Computed values

the YPd4As2 (2 0 1) surface (space group #136) was studied in r2SCAN meta-GGA, where its work function equals 4.41 eV. Within r2SCAN+rVV10, Al4(P2S6)3 (space group C2) is found to have a largest eigenvalue of κ_lat (r2SCAN, phonon BTE, T = 300 K) of 7.92 W/m-K.